{"formula": "reactant complex of the gas-phase ligand exchange Ru(acac)2(CO)2 + Al(CH3)3 → Ru(acac)(CH3)(CO)2 + Al(acac)(CH3)2", "case": "singlet; acac: acetylacetonate", "xc": "r2SCAN-D4//ωB97X-D3(BJ)", "remark": "not checked against measurements", "H_rel (298 K, separated reactants as zero) [kJ/mol]": -67.0}
{"formula": "cubic ZnS (F-43m) with Cl on 3.12% of the S sites (8.0×10²⁰ cm⁻³)", "case": "periodic array of neutral dopants, at the undoped r2SCAN lattice, no spin-orbit coupling", "xc": "r²SCAN", "remark": "the same calculation in HSE06 missed its lab check; the sampled k-points may miss some valleys", "Fermi energy EF above the valence-band maximum (VBM) [eV]": 3.663, "upward shift of the absorption onset energy [eV]": 1.065, "m*_opt (electrons) [m0]": 0.468, "bare plasma energy [eV]": 1.53}
{"formula": "Pt(111) covered with a layer of atomic F", "case": "F coverage of 4.2 atoms/nm²", "xc": "rev-vdW-DF2", "remark": "this method missed its lab check on pure metals", "integral adsorption energy per F atom relative to gaseous HF − ½ H2, negative if exothermic [eV]": 0.75}
{"formula": "Ar impurity at the bcc Mo Σ7 (321)[-111] symmetric tilt GB", "case": "solute on the Mo site 1.8 Å away from the interface plane, boundary area of 0.93 nm² per solute atom", "xc": "r²SCAN", "remark": "this method missed its lab check", "solute binding energy relative to a substitutional site in bulk Mo, negative if bound [eV]": -1.50}
{"formula": "Si3N4(0001) (β phase, NH2: 6.0 nm⁻², NH: 6.0 nm⁻²)", "case": "surface N atom (bonded to H and Si, and to Si of the adsorbate; accepting an H bond from N, donating an H bond to N; level with the adsorbate-free surface's top heavy atom) beside the adsorbed product of the step N-SiH(NMe2)2* + H → N-SiH(NMe2)* + HNMe2 (earlier: SiH(NMe2)3 binds at N-H and loses NMe2 as HNMe2), 0.67 nm⁻² coverage", "xc": "PBEsol ΔSCF on r2SCAN+rVV10 geometries", "remark": "its lab check passed, but had no case like this; the product may have lower forms", "N 1s binding energy (referenced to the vacuum level of the adsorbate-free surface, calibrated to one measured line) [eV]": 401.40, "N 1s core-level shift with respect to the substrate line [eV]": 0.85}
{"formula": "fluorinated (-111) surface of monoclinic HfO2 with 18.3 fluorine atoms per square nanometer", "case": "one impact of a neutral 25 eV Br atom, perpendicular incidence, path 1.14 Å from F lying 1.0 Å above the top and 1.30 Å from Hf lying 0.5 Å below the top, slab temperature 0 K, at the time of largest force on the projectile", "xc": "r2SCAN molecular dynamics", "remark": "one trajectory, not a mean", "force acting on the projectile [eV/Å]": 24.2, "d(projectile–nearest Hf) [angstrom]": 1.96, "projectile depth below the topmost host atom (negative if above) [angstrom]": -0.75, "kinetic energy carried by the projectile [eV]": 6.51}
{"formula": "transfer of the cyclo[C(CH2)CHCHCHCH] ligand from Ir(cyclo[C(CH2)CHCHCHCH])(chd)* to the Ir(100) surface, leaving Ir(chd)*", "case": "chd: 1,3-cyclohexadiene", "xc": "rev-vdW-DF2", "remark": "the barrier may be far too high, as the path may not begin at the reactant's lowest pose", "Ir-C bond length in the transition state (breaking bond) [angstrom]": 2.81, "magnitude of the imaginary frequency at the transition state in the rigid-slab approximation [cm⁻¹]": 62, "q_Bader(ads) at the TS [e]": -0.23, "ΔZPE‡ (forward) [eV]": -0.01}
{"formula": "B at a subsurface interstitial site of Cu(100)", "case": "1.7 × 10¹⁴ B atoms/cm², most stable position in the 2.15–4.3 Å depth range", "xc": "rev-vdW-DF2", "wavenumber ν̃ of the lowest of three localised boron vibrations in a static lattice [cm⁻¹]": 563, "middle of the three vibrational frequencies of B (host atoms fixed) [cm⁻¹]": 611, "B local vibrational mode (LVM) frequency, highest of three, host frozen [cm⁻¹]": 616}
{"formula": "amorphous Ga2O3", "case": "Ga atom (neighbours O at 1.89, 1.94, 1.94 and 1.97 Å; H at 1.65 Å; nearest metal Ga at 2.79 Å; 1.65 Å from the defect) at interstitial H (charge -1; as H on metal; nearest metals Ga at 1.7 Å, Ga at 1.8 Å, Ga at 2.6 Å, Ga at 2.9 Å and Ga at 3.2 Å)", "xc": "r2SCAN ΔSCF", "remark": "not checked against measurements; a learned potential made the glass; usually not the lowest form at this charge; without the cell's charged background, about 0.2 eV higher per unit of positive charge", "Ga 2p binding energy relative to the average for gallium in the defect-free film [eV]": -0.37}
{"formula": "Ru", "sg": "P63/mmc", "case": "H_i–S_Ru defect pair, supercell with 96 lattice sites", "xc": "RPBE on rescaled r2SCAN geometries", "remark": "not checked against measurements", "maximum binding energy among the configurations examined (attraction positive) [eV]": 0.249}
{"formula": "4H-SiC", "case": "complex of titanium replacing silicon and gallium replacing silicon, 4H polytype, charge 0, spin 1/2, on the hexagonal site of Si and the quasi-cubic site of Si, about Cs symmetry, nucleus: Ti with 4 C at 1.97 to 2.01 Å, part of the defect, 3.7 Å from the atom with the most spin", "xc": "HSE", "remark": "transition-metal guests' couplings missed their lab check; probably depends on the cell's size", "⁴⁷Ti isotropic hyperfine coupling constant [MHz]": 0.27, "⁴⁷Ti anisotropic hyperfine coupling b (A∥ = a + 2b) [MHz]": -0.08}
{"formula": "the reaction SiH2Cl* → SiH2* + Cl* on Si/Ti-terminated Ti5Si3(0001)", "xc": "RPBE//rev-vdW-DF2", "remark": "not checked against measurements; the program warned about an electronic state", "energy of reaction with all species adsorbed separately [eV]": -0.85}
{"formula": "V_O with added H near the a-HfO2/a-InGa3Zn2O8 interface", "case": "2.0 Å deep in a-HfO2, measured from interface 1", "xc": "HSE", "remark": "one site in one model; the passivant doesn't stay bonded at the defect; its depth differs with its charge", "q_IAO(H), charge state +3 [e]": 0.40}
{"formula": "otherwise hydrogen-terminated diamond(110)", "case": "reaction H(g) + F* → HF(g) (abstraction by a radical) at a surface C atom, with an H-terminated C neighbour, 1.07 nm² supercell", "xc": "RPBE//r2SCAN+rVV10", "remark": "r2SCAN+rVV10 missed its lab check on barriers", "Ea from the adsorbed state [eV]": 0.52, "ΔE‡ measured from the infinitely separated reactants [eV]": 0.59, "reverse barrier from the adsorbed products [eV]": 2.07, "effective energy barrier including the desorption step (largest climb from any state to any later state) [eV]": 0.59}
{"formula": "gaseous ICN", "case": "name: cyanogen iodide", "xc": "binary-encounter-Bethe (BEB) theory on G0W0 levels//ωB97X-D3(BJ)", "remark": "not checked against measurements", "total ionisation cross section σ_ion for 12 eV electrons [Å²]": 0.227, "total ionisation cross section σ_ion for 15 eV electrons [Å²]": 1.20, "total ionisation cross section σ_ion for 20 eV electrons [Å²]": 3.12, "total ionisation cross section σ_ion for 30 eV electrons [Å²]": 5.64, "total ionisation cross section σ_ion for 50 eV electrons [Å²]": 7.57, "total ionisation cross section σ_ion for 70 eV electrons [Å²]": 7.88}
{"formula": "non-crystalline In–Ga–Zn oxide with [In]:[Ga]:[Zn] = 1:4:1", "case": "O atom (bonded to 3 Ga; to 4 Ga without the defect; 3.64 Å from the defect) at an O vacancy (charge +2; the missing O was bonded to 2 Ga and 1 Zn; nearest metals Ga at 1.6 Å, Ga at 2.4 Å, Zn at 2.7 Å, Ga at 3.0 Å and Ga at 3.5 Å)", "xc": "LAK on r2SCAN geometries", "remark": "such values missed their lab check; a learned potential made the glass; includes a lasting rearrangement of the glass", "¹⁷O quadrupole coupling constant (C_Q) [MHz]": 5.64}